DFT results

| crystal | symmetry | case | functional | remark | ⁹¹Zr principal hyperfine coupling constant of smallest magnitude [MHz] | zirconium-91 principal hyperfine coupling (intermediate in magnitude) [MHz] | zirconium-91 principal hyperfine coupling (largest in magnitude) [MHz] |
|---|---|---|---|---|---|---|---|
| monoclinic ZrO2 | P21/c | Te on O's site, charge -1, spin 1/2, on the O site with 3 Zr at a mean 2.09 Å, about C1 symmetry, nucleus: Zr with 6 O at 2.11 to 2.26 Å and 1 Te at 2.60 Å, with the most spin | HSE06 | hardly checked against measurements for such a metal; much of the isotropic part may be the PAW potential's error; the isotropic part is numerically unsure by about 3 MHz; the orbital term is left out, and may be large; the isotropic part lacks core polarization | 40.1 | 54.0 | 81.2 |
| HfZrO4 | Pc | F on O's site next to La on Zr's site, polar orthorhombic phase, Hf and Zr in alternate (001) planes, charge -1, spin 1/2, on the O site with 1 Hf and 2 Zr at a mean 2.11 Å, about C1 symmetry, nucleus: Zr with 7 O at 2.07 to 2.22 Å, 3.3 Å from the atom with the most spin | HSE06 | hardly checked against measurements for such a metal; this charge is never the stable one; much of the isotropic part may be the PAW potential's error; the isotropic part is numerically unsure by about 3 MHz; the orbital term is left out, and may be large; the isotropic part lacks core polarization | 13.3 | 20.6 | 24.5 |